| Compound | Space group | System | Theory | Remark | Result |
|---|---|---|---|---|---|
| TlCdInBr6 | P312 | - | PET-OMAD-S (machine-learned potential) | - | lowest optical phonon frequency at Γ (imaginary shown as negative) 21.32 cm⁻¹ |
| CoNi3Cu4 | P-4m2 | Pt substitutional on Co (Pt_Co), substituted fraction x = 1/4 | GGA-PBEsol | - | substitution energy -0.62 eV |
| (10-10)-oriented Pb3SnS4 surface | R-3m | 6.0 Å thick film | HSE | - | mean nearest-neighbour (NN) spacing 2.652 Å; height difference between the highest and lowest nuclei in the film 5.391 Å; minimum interatomic distance 2.416 Å |
| TiCuAg3Al | Amm2 | - | PET-MAD-S 1.6 (machine-learned potential) | - | atomic volume 15.7 Å3/atom |
| ordered Ta1.5Nb0.5V3Si3 | Amm2 | - | LDA | - | density of electronic states g(E) within roughly 0.4 eV on either side of the Fermi level 0.691 states/eV per atom |
| InGa2TeSe2 | Cm | nanosheet, 2 monolayers | r2SCAN+D3(BJ)-ATM | - | orientationally averaged effective hole mass (harmonic average) 0.282 m_e |
| (11-20)-oriented ordered Mg0.25Cd0.5Hg0.25Te surface | P3m1 | 11.5 Å thick film | HSE | - | surface energy σ 0.20 J/m^2 |
| (010)-oriented BaN3Cl surface | P21/m | 4.4 Å thick film | PBEsol+D3 | doubtful: it includes the strain energy of another functional's geometry | surface energy σ 0.39 J/m^2 |